VW2Se4Te2 (No. 156), (0001)-plane biaxial strain: -3%, cell clamped out of plane by HSE06+D3(BJ) => density of states within about 0.2 eV of the Fermi level 0.106 states/eV per atom, spin polarisation near the Fermi level -66.85 %, largest spin moment on one atom 1.375 μB
Ni2LaSiN (No. 63) by DFT-PBEsol => density of states within about 0.2 eV of the Fermi level 0.552 states/eV per atom
CrMgH6 (No. 148) by OFR2 => density of states within about 0.2 eV of the Fermi level 0.102 states/eV per atom, spin polarisation near the Fermi level 24.27 %, largest spin moment on one atom 2.539 μB
Pt4MgCa2Ge3 (No. 115) by DFT (LDA) => density of states within about 0.2 eV of the Fermi level 0.552 states/eV per atom
MoTiS2Se2 (No. 156), uniaxially strained by +3% along [11-20], zero transverse strain by r²SCAN+rVV10 => density of states within about 0.2 eV of the Fermi level 0.273 states/eV per atom
rock-salt yttrium monoantimonide by r²SCAN-L => density of states within about 0.2 eV of the Fermi level 0.117 states/eV per atom
half-Heusler CuMgSb, +1.5% biaxial strain parallel to (001) by DFT (r2SCAN) => density of states within about 0.2 eV of the Fermi level 0.108 states/eV per atom, energy relative to the unstrained cell 3.048 meV/atom, mean in-plane stress, positive in tension 1.715 GPa
Ni2LaMgAs2 (No. 164) by DFT (r2SCAN) => density of states within about 0.2 eV of the Fermi level 0.490 states/eV per atom
PdCoSi2 (No. 99) by DFT (LDA) => density of states within about 0.2 eV of the Fermi level 0.486 states/eV per atom, mean Fermi velocity 3.577 10⁵ m/s
Cu3CeB2 (No. 191) by DFT (r2SCAN) => density of states within about 0.2 eV of the Fermi level 0.966 states/eV per atom
PdRhP (No. 129), using the RhPdAs cell parameters by DFT (r2SCAN) => density of states within about 0.2 eV of the Fermi level 0.190 states/eV per atom, shear modulus (Hill average) 36.21 GPa, Young's modulus (Hill average) 96.16 GPa, elastic constant C11 164.5 GPa, elastic constant C12 92.91 GPa, elastic constant C13 33.05 GPa
CaNi4Sb2 (R-3m) by hybrid DFT (HSE06) => density of states within about 0.2 eV of the Fermi level 0.387 states/eV per atom
cobalt distannide (No. 140), ε_[001] = -2.25%, uniaxial by rVV10 => density of states within about 0.2 eV of the Fermi level 0.472 states/eV per atom
Cu7Co (No. 187) by PBEsol+SOC => density of states within about 0.2 eV of the Fermi level 0.720 states/eV per atom, largest spin moment on one atom 1.117 μB, largest orbital moment on one atom, in size 0.104 μB
InCoSc3 (No. 194) by DFT-PBEsol => density of states within about 0.2 eV of the Fermi level 0.951 states/eV per atom
Ti2WS2Te4 (No. 156) by DFT (LDA) => density of states within about 0.2 eV of the Fermi level 0.610 states/eV per atom
HfNbMn2 (P4/mmm) by DFT (LDA) => density of states within about 0.2 eV of the Fermi level 0.860 states/eV per atom, mean Fermi velocity 3.458 10⁵ m/s, largest spin moment on one atom 0.000 μB
HfFeAl5 (P4/mmm), at 10 GPa by BEEF-vdW => density of states within about 0.2 eV of the Fermi level 0.380 states/eV per atom
GaTi4C2O (No. 187) by DFT (LDA) => density of states within about 0.2 eV of the Fermi level 0.378 states/eV per atom
InCoMn (No. 107) by rMS-RPBEl => density of states within about 0.2 eV of the Fermi level 0.257 states/eV per atom, mean Fermi velocity 7.174 10⁵ m/s, spin polarisation near the Fermi level 45.20 %, largest spin moment on one atom 3.616 μB
6R-tantalum(IV) selenide by r²SCAN+rVV10 => density of states within about 0.2 eV of the Fermi level 0.599 states/eV per atom
Sn3CuNd (No. 107) by HSE12 (remark: not the ground state; doubtful) => density of states within about 0.2 eV of the Fermi level 0.334 states/eV per atom, spin polarisation near the Fermi level 8.88 %
CoPbBaGe2 (No. 107) by DFT (LDA) => density of states within about 0.2 eV of the Fermi level 0.518 states/eV per atom
Al4Ba (No. 139), +1.5% biaxial strain parallel to (001) by DFT-PBEsol => density of states within about 0.2 eV of the Fermi level 0.302 states/eV per atom, energy relative to the unstrained cell 3.046 meV/atom, mean in-plane stress, positive in tension 1.364 GPa
Bi2SnBa (No. 63), +2% biaxial strain parallel to (100) by DFT (LDA) => density of states within about 0.2 eV of the Fermi level 0.467 states/eV per atom
CaAuSb (P63mc) by DFT (r2SCAN) (remark: doubtful: the average over energy may be far from the value at the Fermi level itself, and can even change the other way) => density of states within about 0.2 eV of the Fermi level 0.052 states/eV per atom
AlAsS2 (No. 13), at a pressure of 3 GPa by DFT-PBEsol => density of states within about 0.2 eV of the Fermi level 0.153 states/eV per atom
SnZnLu (No. 194) by DFT (r2SCAN) => density of states within about 0.2 eV of the Fermi level 0.398 states/eV per atom
Nb4Ag3 (P6/mmm) by DFT (r2SCAN) => density of states within about 0.2 eV of the Fermi level 0.897 states/eV per atom, shear modulus (Hill average) 62.70 GPa, Young's modulus (Hill average) 166.7 GPa, elastic constant C11 264.0 GPa, elastic constant C12 140.2 GPa, elastic constant C13 95.83 GPa
Au4PdY (No. 216) by DFT (r2SCAN) => density of states within about 0.2 eV of the Fermi level 0.531 states/eV per atom
Sc3BiSe2 (Immm), on the lattice of Sc3BiTe2 by rSCAN => density of states within about 0.2 eV of the Fermi level 0.702 states/eV per atom
Ta2PdGe2 (No. 12), using the NiTa2Ge2 cell parameters by DFT (r2SCAN) => density of states within about 0.2 eV of the Fermi level 0.244 states/eV per atom